Simulation summary

Within r2SCAN, Ca and Si co-doped wurtzite GaN (8.33% and 8.33% of cation sites, respectively) ((0001) growth plane, -2% biaxial strain, disorder represented by a single quasi-random Ga40Ca4Si4N48 supercell) (remark: the same calculation in r2SCAN+rVV10 missed its lab check) is found to have an optical permittivity perpendicular to c of 5.25 and an optical permittivity along c of 5.55.

Within PBEsol, Al0.75Sc0.25N (wurtzite), Y content 8.33% of cation sites (zero stress, one Al32Sc12Y4N48 special quasirandom structure (SQS)) (remark: the same calculation in r2SCAN+rVV10 missed its lab check) is found to have an optical permittivity perpendicular to c of 5.49 and an optical permittivity along c of 5.74.

wurtzite AlN with Ca on 12.5% of the cation sites and Sn on 12.5% of the cation sites (stress-free, one quasi-random Al36Ca6Sn6N48 cell) was studied in HSE06 (remark: the same calculation in r2SCAN+rVV10 missed its lab check), where its optical permittivity perpendicular to c equals 4.57 and its optical permittivity along c equals 4.72.

Within r2SCAN, Ca and V co-doped wurtzite AlN (16.7% and 8.33% of cation sites, respectively) (zero stress, one Al36Ca8V4N48 special quasirandom structure (SQS)) (remark: the same calculation in r2SCAN+rVV10 missed its lab check) is found to have an optical permittivity perpendicular to c of 5.14 and an optical permittivity along c of 5.27.

Within r2SCAN+rVV10, Li and Si co-doped wurtzite GaN (8.33% and 16.7% of cation sites, respectively) (zero stress, one Ga36Si8Li4N48 special quasirandom structure (SQS)) (remark: this method missed its lab check) is found to have an optical permittivity perpendicular to c of 5.11 and an optical permittivity along c of 5.26.

Within r2SCAN+rVV10, Ca and Ti co-doped wurtzite AlN (8.33% and 8.33% of cation sites, respectively) ((0001) growth plane, +3% biaxial strain, disorder represented by a single quasi-random Al40Ca4Ti4N48 supercell) (remark: this method missed its lab check) is found to have an optical permittivity perpendicular to c of 4.80 and an optical permittivity along c of 5.07.

wz-AlN:Sc (33.3 at.% of cations) with Sc in unbroken [0001] columns (fully relaxed Al32Sc16N48 supercell) was studied in r2SCAN+rVV10 (remark: this method missed its lab check), where its optical permittivity perpendicular to c equals 4.99 and its optical permittivity along c equals 5.17.

Within r2SCAN, wurtzite Al0.67Sc0.33N with Lu on 12.5% of the cation sites (stress-free, one quasi-random Al26Sc16Lu6N48 cell) (remark: the same calculation in r2SCAN+rVV10 missed its lab check) is found to have an optical permittivity perpendicular to c of 5.23 and an optical permittivity along c of 5.49.

Mg and Ti co-doped wurtzite Al0.67Sc0.33N (2.08% and 2.08% of cation sites, respectively) (zero stress, one Al30Sc16TiMgN48 special quasirandom structure (SQS)) was studied in HSE06 (remark: the same calculation in r2SCAN+rVV10 missed its lab check), where its optical permittivity perpendicular to c equals 4.80 and its optical permittivity along c equals 5.05.

Within r2SCAN, wurtzite AlN with Sc on 50% of the cation sites ((0001) film at +1% biaxial strain, one quasi-random Al24Sc24N48 cell) (remark: the same calculation in r2SCAN+rVV10 missed its lab check) is found to have an optical permittivity perpendicular to c of 5.36 and an optical permittivity along c of 5.75.

Be and Ti co-doped wurtzite GaN (4.17% and 4.17% of cation sites, respectively) (zero stress, one Ga44Be2Ti2N48 special quasirandom structure (SQS)) was studied in HSE06 (remark: the same calculation in r2SCAN+rVV10 missed its lab check), where its optical permittivity perpendicular to c equals 5.18 and its optical permittivity along c equals 5.34.

wurtzite AlN with Mg and Zr substituting for 12.5% and 12.5% of all cations, respectively, and successively filling neighboring (0001) planes (fully relaxed Al36Mg6Zr6N48 supercell) was studied in r2SCAN+rVV10 (remark: this method missed its lab check), where its optical permittivity perpendicular to c equals 4.85 and its optical permittivity along c equals 4.86.

Within LDA, Mg and Nb co-doped wurtzite GaN (4.17% and 2.08% of cation sites, respectively) (zero stress, one Ga45Mg2NbN48 special quasirandom structure (SQS)) (remark: the same calculation in r2SCAN+rVV10 missed its lab check) is found to have an optical permittivity perpendicular to c of 5.76 and an optical permittivity along c of 5.97.

wurtzite GaN with Lu on 8.33% of the cation sites ((0001) film at +2% biaxial strain, one quasi-random Ga44Lu4N48 cell) was studied in r2SCAN+rVV10 (remark: this method missed its lab check), where its optical permittivity perpendicular to c equals 5.68 and its optical permittivity along c equals 5.72.

GaN (wurtzite), Gd content 8.33% of cation sites (zero stress, one Ga44Gd4N48 special quasirandom structure (SQS)) was studied in LDA (remark: the same calculation in r2SCAN+rVV10 missed its lab check), where its optical permittivity perpendicular to c equals 5.97 and its optical permittivity along c equals 6.12.

Within LDA, wurtzite AlN with B on 25% of the cation sites, with the dopants filling adjacent basal planes in turn (stress-free, Al36B12N48 cell) (remark: the same calculation in r2SCAN+rVV10 missed its lab check) is found to have an optical permittivity perpendicular to c of 4.58 and an optical permittivity along c of 4.65.